- monoclinic MoNb4Ge3 in C2/c, No. 15: PBEsol+DMFT maximum dynamically screened moment of a d shell in the paramagnetic state 0.102 Bohr magnetons, highest instantaneous on-site magnetic moment of the d electrons 1.754 Bohr magnetons
- CuTi4InSe8 in I-4m2: PBEsol+DMFT maximum dynamically screened moment of a d shell in the paramagnetic state 0.508 Bohr magnetons, highest instantaneous on-site magnetic moment of the d electrons 1.585 Bohr magnetons
- tetragonal Pt3Mo in P4/mmm, No. 123, neutral platinum antisite on the molybdenum site (PtMo), 36 atoms/cell: PBEsol+DMFT maximum dynamically screened moment of a d shell in the paramagnetic state 0.144 Bohr magnetons, highest instantaneous on-site magnetic moment of the d electrons 1.775 Bohr magnetons
- tetragonal Pd2Pt2Co(110) surface in I4/mmm, No. 139, slab thickness = 5.7 Å: PBEsol+DMFT maximum dynamically screened moment of a d shell in the paramagnetic state 1.804 Bohr magnetons, highest instantaneous on-site magnetic moment of the d electrons 2.012 Bohr magnetons
- triclinic Os2RuP12 in P-1, No. 2: PBEsol+DMFT maximum dynamically screened moment of a d shell in the paramagnetic state 0.032 Bohr magnetons, highest instantaneous on-site magnetic moment of the d electrons 1.341 Bohr magnetons
- monoclinic Pt2Mo in C2/m, No. 12: PBEsol+DMFT maximum dynamically screened moment of a d shell in the paramagnetic state 0.126 Bohr magnetons, highest instantaneous on-site magnetic moment of the d electrons 1.788 Bohr magnetons, quasiparticle mass enhancement 1.080
- orthorhombic CrWO4(010) surface in Cmmm, No. 65, slab thickness = 10.0 Å: PBEsol+DMFT (remark: not the ground state) maximum dynamically screened moment of a d shell in the paramagnetic state 3.614 Bohr magnetons, highest instantaneous on-site magnetic moment of the d electrons 3.726 Bohr magnetons
- cubic AlCo2Mo(110) surface in Fm-3m, No. 225, slab thickness = 4.1 Å: PBEsol+DMFT maximum dynamically screened moment of a d shell in the paramagnetic state 0.300 Bohr magnetons, highest instantaneous on-site magnetic moment of the d electrons 1.811 Bohr magnetons, quasiparticle mass enhancement 1.459
- ecandrewsite (zinc metatitanate), nickel-for-zinc substitution (NiZn), 1-in-8 replacement: PBEsol+DMFT maximum dynamically screened moment of a d shell in the paramagnetic state 1.849 Bohr magnetons, highest instantaneous on-site magnetic moment of the d electrons 1.895 Bohr magnetons
- triclinic NiIrLa6 in P-1, No. 2: PBEsol+DMFT maximum dynamically screened moment of a d shell in the paramagnetic state 0.044 Bohr magnetons, highest instantaneous on-site magnetic moment of the d electrons 1.011 Bohr magnetons, quasiparticle mass enhancement 1.020
- LaMnF5 in C2/c, Sc substituting for La, 1 in 4: PBEsol+DMFT (remark: not the ground state) maximum dynamically screened moment of a d shell in the paramagnetic state 4.914 Bohr magnetons, highest instantaneous on-site magnetic moment of the d electrons 4.922 Bohr magnetons
- orthorhombic MoSSe in Pmma, No. 51, ultrathin sheet, 2 monolayers: PBEsol+DMFT maximum dynamically screened moment of a d shell in the paramagnetic state 0.032 Bohr magnetons, highest instantaneous on-site magnetic moment of the d electrons 1.738 Bohr magnetons
- tetragonal MnPrSi(100) surface in P4/nmm, No. 129, slab thickness = 3.9 Å: PBEsol+DMFT maximum dynamically screened moment of a d shell in the paramagnetic state 2.730 Bohr magnetons, highest instantaneous on-site magnetic moment of the d electrons 3.101 Bohr magnetons
- tetragonal NiRb3O2 in P41212, No. 92: PBEsol+DMFT maximum dynamically screened moment of a d shell in the paramagnetic state 1.038 Bohr magnetons, highest instantaneous on-site magnetic moment of the d electrons 1.194 Bohr magnetons
- tetragonal CuFe2Hf3 in P4/mmm, No. 123: PBEsol+DMFT maximum dynamically screened moment of a d shell in the paramagnetic state 0.227 Bohr magnetons, highest instantaneous on-site magnetic moment of the d electrons 1.675 Bohr magnetons, quasiparticle mass enhancement 1.176
- rhombohedral Nb3N2(10-11) surface in R-3c, No. 167, slab thickness = 4.3 Å: PBEsol+DMFT maximum dynamically screened moment of a d shell in the paramagnetic state 0.053 Bohr magnetons, highest instantaneous on-site magnetic moment of the d electrons 1.662 Bohr magnetons, quasiparticle mass enhancement 1.089
- Co21B6Sn2 in Fm-3m, Mn substituting for Co (12-fold site), 1 in 21: PBEsol+DMFT maximum dynamically screened moment of a d shell in the paramagnetic state 2.091 Bohr magnetons, highest instantaneous on-site magnetic moment of the d electrons 2.837 Bohr magnetons
- cubic NiAuSb in F-43m, No. 216, platinum-for-gold substitution (PtAu), 1-in-8 replacement: PBEsol+DMFT maximum dynamically screened moment of a d shell in the paramagnetic state 0.093 Bohr magnetons, highest instantaneous on-site magnetic moment of the d electrons 0.964 Bohr magnetons
- tetragonal PdPt2Cr in P4/mmm, No. 123, nickel-for-chromium substitution (NiCr), 1-in-8 replacement: PBEsol+DMFT maximum dynamically screened moment of a d shell in the paramagnetic state 3.744 Bohr magnetons, highest instantaneous on-site magnetic moment of the d electrons 3.939 Bohr magnetons
- hexagonal CoFeAs in P-62m, No. 189, manganese-for-iron substitution (MnFe), 1-in-9 replacement: PBEsol+DMFT maximum dynamically screened moment of a d shell in the paramagnetic state 3.066 Bohr magnetons, highest instantaneous on-site magnetic moment of the d electrons 3.318 Bohr magnetons
- monoclinic Mn3Rb2S4 in C2/m, No. 12: PBEsol+DMFT (remark: not the ground state) maximum dynamically screened moment of a d shell in the paramagnetic state 4.729 Bohr magnetons, highest instantaneous on-site magnetic moment of the d electrons 4.757 Bohr magnetons
- Sr2FeNiO6 in Fm-3m: PBEsol+DMFT maximum dynamically screened moment of a d shell in the paramagnetic state 3.229 Bohr magnetons, highest instantaneous on-site magnetic moment of the d electrons 3.449 Bohr magnetons
- monoclinic InAgTi(001) surface in C2/m, No. 12, slab thickness = 9.6 Å: PBEsol+DMFT (remark: doubtful: a label or description may not fit the structure that was computed) maximum dynamically screened moment of a d shell in the paramagnetic state 0.886 Bohr magnetons, highest instantaneous on-site magnetic moment of the d electrons 1.842 Bohr magnetons, quasiparticle mass enhancement 1.724
- hexagonal FeTaGe(10-10) surface in P-62m, No. 189, slab thickness = 16.1 Å: PBEsol+DMFT maximum dynamically screened moment of a d shell in the paramagnetic state 2.028 Bohr magnetons, highest instantaneous on-site magnetic moment of the d electrons 2.412 Bohr magnetons